DFT results

compound & space group & case & functional & nearest-neighbor Pt-S distance (charge state +2) [Å] & nearest-neighbor Pt-S distance (charge state 0) [Å] \\
\hline
ordered ZnSe$_{0.25}$S$_{0.75}$ & P-43m, cubic & $\mathrm{Pt_{i}}$ defect, ordered alloy & DD-RSH-CAM & 2.43 & 2.27 \\